Computed values

With DFT-r2SCAN, we obtain for tetragonal lanthanum oxyfluoride in P4/nmm, #129 an isochoric specific heat at 298 K of 0.374 J/(g K).
Calculations on Mn₃MgO₇ in R3̄, #148 with r2SCAN+U yield an isochoric specific heat at 298 K of 0.627 J/(g K).
With DFT-r2SCAN, we obtain for Sc₂Ba₃TeO₉ in P6₃mc, #186 an isochoric specific heat at 298 K of 0.389 J/(g K).
Calculations on VScSbO₆ in C2/c, #15 with r2SCAN+U yield an isochoric specific heat at 298 K of 0.524 J/(g K).
With r2SCAN+rVV10, we obtain for Ba₂GeTe₂S₂ in P2₁/m, #11 an isochoric specific heat at 298 K of 0.248 J/(g K).
With DFT-r2SCAN, we obtain for aluminum oxyhydroxide (AlO(OH)) in Pmn2₁, #31 an isochoric specific heat at 298 K of 0.848 J/(g K).
Calculations on Na₂Sb₂C₂O₄F₆ in C2/c, #15 with DFT-r2SCAN yield an isochoric specific heat at 298 K of 0.615 J/(g K).
Calculations on VTa₂F₁₂ in P1̄, #2 with r2SCAN+U+rVV10 yield an isochoric specific heat at 298 K of 0.473 J/(g K).
Calculations on Sc₃YO₆ in P2₁/m, #11 with DFT-r2SCAN yield an isochoric specific heat at 298 K of 0.601 J/(g K).
With DFT-r2SCAN, we obtain for YBS₃ in P2₁/c, #14 an isochoric specific heat at 298 K of 0.516 J/(g K).
Calculations on ordered KTe₀.₅S₁.₅ in P2₁/c, #14 with r2SCAN+rVV10 yield an isochoric specific heat at 298 K of 0.465 J/(g K).
Calculations on CrCuAgF₆ in C2/c, #15 with r2SCAN+U yield an isochoric specific heat at 298 K of 0.563 J/(g K).